Calculations on the (10-10) surface of Sc2SnP (space group P63/mmc) with r2SCAN yield a surface energy σ of 0.9 J/m².

Calculations on the (102) facet of monoclinic Pt6Si5 (space group P2_1/m) with r2SCAN yield a surface energy σ of 1.6 J/m².